Computed values

Crystal, Symmetry, System, Functional, Remark, Defect formation energy relative to the lowest-energy Ar site at the Co-rich limit where a native defect becomes spontaneous [eV], Defect formation energy relative to the lowest-energy Ar site at the Si-rich limit where a native defect becomes spontaneous [eV], ΔEf relative to the most stable Ar site (midpoint chemical potentials) [eV]
CoSi2, Fm-3m, "added Ar atom, kick-out configuration on an Co site", RPBE, not checked against measurements; may not be converged with the cell's size; probably only metastable against splitting into two defects, 0.16, 1.04, 0.59